lithium digermanate in Ccc2; r2SCAN; calculated band gap: 4.1 eV
galena (lead(II) sulfide); HSE06 with spin-orbit coupling where it matters, at 300 K; HSE06 hole DOS mass: 0.24 m0
inverse spinel NFO in Imma; HSE06; maximum local magnetic moment: 4.00 μB; magnetization: 0.32 T; energy gain of the FM state over the most stable alternative spin configuration: -197 meV per magnetic atom; vs measured: NiFe2O4 (Fd-3m): ordered moment = 4.73 μB (for Fe, octahedral site, neutron diffraction); NiFe2O4 (spinel, Fd-3m): saturation magnetisation = 0.339 T (290 K)
10H-silicon carbide in P3m1; the study of doping limits (r2SCAN, against HSE06's band edges); n-type doping limit below the conduction band minimum: -1.56 eV; p-type Fermi level limit above Ev: -0.66 eV